Computed values

| Formula | System | Method | Remark | Result |
|---|---|---|---|---|
| OH/NH-terminated β-Si$_{3}$N$_{4}$(0001) with 6.0 OH nm⁻² and 6.0 NH nm⁻² | Al atom (bonded to O and 2 C, and to O of the surface) of intact adsorbed AlMe2(OiPr), 0.67 nm⁻² coverage | r2SCAN ΔSCF on r2SCAN+rVV10 geometries | not checked against measurements; the surface is metastable, as it has a lower form | core-level Al 2p3/2 binding-energy shift (relative to Al bonded to O and 2 C in gaseous AlMe2(OiPr)) -0.86 eV; initial-state part of the Al 2p3/2 shift (relative to Al bonded to O and 2 C in gaseous AlMe2(OiPr)) 0.16 eV; final-state (screening) part of the Al 2p3/2 shift (relative to Al bonded to O and 2 C in gaseous AlMe2(OiPr)) -1.02 eV |
| α-quartz SiO2(0001) with 9.7 geminal silanols per nm² | Al atom (in C6H20AlN3; bonded to 3 N, and to O of the surface) of reacted Al(NMe2)3 (turned into C6H20AlN3 (with H2 from the slab, on O)), coverage 0.70 per nm² | PBEsol ΔSCF on r2SCAN+rVV10 geometries | not checked against measurements; other products may be lower | core-level Al 2p3/2 binding-energy shift (relative to Al bonded to 3 N in gaseous Al(NMe2)3) 1.44 eV |